[PBE+D3(BJ)] Ge3 N8 Si3 (R3), neutral Ge on the Si site, pure-element reservoirs, 28-atom supercell (remark: doubtful: it includes the strain energy of another functional's geometry): defect formation energy = 2.4 eV
[PBE+D3(BJ)] Nb2 S1 Se3 (P3m1), neutral Nb-site vacancy (next to 3 S and 3 Se), pure-element reservoirs, 24-atom supercell: defect formation energy = 4.9 eV
[DFT (r2SCAN)] C1 Si7 (P1), neutral Si-site vacancy (site 6 of 7), C-rich, biaxial ε_∥ = -0.75% in (001) (ordered-cell indices), 32 atoms per supercell (remark: doubtful: it includes the strain energy of another functional's geometry): defect formation energy = 2.6 eV
[DFT (PBE)] TaNbN2 (Pmm2), neutral Nb-on-Ta antisite (site 2 of 2), 24-atom cell, from the pure elements (remark: doubtful: it includes the strain energy of another functional's geometry): defect formation energy = 0.0 eV
[PET-OMat-S+D3(BJ) (machine-learned potential)] In2Ga6Se5S3 (P3m1), neutral Se vacancy (site 5 of 5), 48-atom cell, from the pure elements: defect formation energy = 2.8 eV
[WC] Al3 In1 O6 (R3), neutral Li interstitial, pure-element reservoirs, 40-atom supercell (remark: doubtful: it includes the strain energy of another functional's geometry): defect formation energy = 0.8 eV
[PBE+D4] Al2 O3 (R-3), neutral O-site vacancy, Al-rich case, periodic cell with 40 atoms (remark: doubtful: it includes the strain energy of another functional's geometry): defect formation energy = 1.9 eV
[DFT (PBE)] YSc2Ga2N5 (R-3m), neutral H interstitial, 30-atom cell, from the pure elements (remark: doubtful: it includes the strain energy of another functional's geometry): defect formation energy = 1.2 eV